Simulation summary

Q: What does r2SCAN give for the V_Cd^{0} defect (site 2 of 8) in monoclinic ordered CdS0.125Se0.125Te0.75 (#8) (supercell of 32 atoms)?
A: The mean radial displacement of the defect's first coordination shell (positive outward) is -0.037 Å and the largest host-atom relaxation distance is 0.353 Å.

Q: What does r2SCAN+rVV10 give for the Vac$_{\mathrm{V}}^{×}$ defect (site 1 of 2) in V$_2$WMoTe$_8$ (#156) (48-atom supercell)?
A: The mean radial displacement of the defect's first coordination shell (positive outward) is 0.023 Å and the largest host-atom relaxation distance is 0.067 Å.

Task: estimate the r2SCAN result for the Bi$_{\mathrm{Cu}}^{×}$ defect in Y$_2$CuGeBi (#194) (30-atom supercell).
Answer: mean radial displacement of the defect's first coordination shell (positive outward) 0.304 Å and largest host-atom relaxation distance 0.304 Å

Q: What does r2SCAN give for the V$_{\mathrm{O}}^{×}$ defect (next to 1 Mg and 1 Ta) in Ba$_3$MgTaNbO$_9$ (#156) (30-atom supercell)?
A: The mean radial displacement of the defect's first coordination shell (positive outward) is 0.078 Å and the largest host-atom relaxation distance is 0.124 Å.